Calculated properties

DFT (r2SCAN) gives Y3ScO6 in Ia-3 a shear modulus μ of 69 GPa and a modulus of elasticity of 181 GPa. r2SCAN+rVV10 gives CuCd2AlTe4 in I-42m a shear modulus μ of 18 GPa and a modulus of elasticity of 49 GPa. r2SCAN+rVV10 predicts that AgNbMoS4 in Cmcm has a shear modulus μ of 32 GPa and a modulus of elasticity of 85 GPa. r2SCAN+U gives barium nickel tantalate in P-3m1 a shear modulus μ of 87 GPa and a modulus of elasticity of 219 GPa. DFT (r2SCAN) predicts that Be4TiN4 in P2/c has a shear modulus μ of 150 GPa and a modulus of elasticity of 367 GPa. r2SCAN+rVV10 gives SnTaS2 in P63/mmc a shear modulus μ of 33 GPa and a modulus of elasticity of 89 GPa. DFT (r2SCAN) predicts that Ni4Si7P in P-43m has a shear modulus μ of 42 GPa and a modulus of elasticity of 115 GPa. DFT (r2SCAN) gives KCdZn2(BO3)2F in P-31c a shear modulus μ of 34 GPa and a modulus of elasticity of 90 GPa. DFT (r2SCAN) gives Sr5Cr2O7 in Immm a shear modulus μ of 67 GPa and a modulus of elasticity of 165 GPa. DFT (r2SCAN) gives strontium diazenide in I4/mmm a shear modulus μ of 38 GPa and a modulus of elasticity of 98 GPa. DFT (r2SCAN) predicts that LaPdGa6 in P4/mmm has a shear modulus μ of 30 GPa and a modulus of elasticity of 80 GPa. DFT (r2SCAN) predicts that SrNiIn4 in Cmcm has a shear modulus μ of 30 GPa and a modulus of elasticity of 77 GPa. r2SCAN+U gives CdV7F16 in Immm a shear modulus μ of 27 GPa and a modulus of elasticity of 76 GPa. DFT (r2SCAN) predicts that Ce4CuO9 in Fmmm has a shear modulus μ of 69 GPa and a modulus of elasticity of 184 GPa. DFT (r2SCAN) predicts that Ba3Nb6Si4O26 in P31m has a shear modulus μ of 68 GPa and a modulus of elasticity of 163 GPa. DFT (r2SCAN) predicts that Sr2BN2F in Pnma has a shear modulus μ of 27 GPa and a modulus of elasticity of 73 GPa. r2SCAN+rVV10 predicts that tin disulfide in R-3m has a shear modulus μ of 22 GPa and a modulus of elasticity of 55 GPa. DFT (PBEsol) gives Ir2AgP2Cl in I4/mmm a shear modulus μ of 35 GPa and a modulus of elasticity of 96 GPa. r2SCAN+rVV10 gives K2PbHgTe4 in I-42m a shear modulus μ of 11 GPa and a modulus of elasticity of 28 GPa. DFT (r2SCAN) predicts that Au3Ti6N4 in P3m1 has a shear modulus μ of 75 GPa and a modulus of elasticity of 199 GPa. r2SCAN+rVV10 predicts that Li2Sr2AgAsTe2 in P63/mmc has a shear modulus μ of 26 GPa and a modulus of elasticity of 65 GPa. r2SCAN+rVV10 predicts that CoSbAs in P21/c has a shear modulus μ of 93 GPa and a modulus of elasticity of 225 GPa. DFT (r2SCAN) gives Ba2ScWO5N in I4mm a shear modulus μ of 86 GPa and a modulus of elasticity of 213 GPa. DFT (r2SCAN) predicts that Y5Ge4 in R3 has a shear modulus μ of 37 GPa and a modulus of elasticity of 94 GPa. DFT (r2SCAN) gives CsSc9Se12 in P31m a shear modulus μ of 17 GPa and a modulus of elasticity of 42 GPa. DFT (r2SCAN) predicts that Ti17Ru25Rh6Ge16 in I-43m has a shear modulus μ of 93 GPa and a modulus of elasticity of 248 GPa. r2SCAN+rVV10 gives indium monotelluride in R3m a shear modulus μ of 13 GPa and a modulus of elasticity of 34 GPa. DFT (r2SCAN) gives Al3TaW3N8 in P63/mmc a shear modulus μ of 231 GPa and a modulus of elasticity of 553 GPa. DFT (r2SCAN) predicts that AgZnSn2As4 in I-4 has a shear modulus μ of 18 GPa and a modulus of elasticity of 48 GPa. r2SCAN+rVV10 predicts that Ag2HgSnTe4 in P-42m has a shear modulus μ of 12 GPa and a modulus of elasticity of 33 GPa. r2SCAN+U+rVV10 predicts that VWO5 in C2/m has a shear modulus μ of 57 GPa and a modulus of elasticity of 151 GPa. DFT (r2SCAN) predicts that PdCu3 in P63/mmc has a shear modulus μ of 46 GPa and a modulus of elasticity of 125 GPa.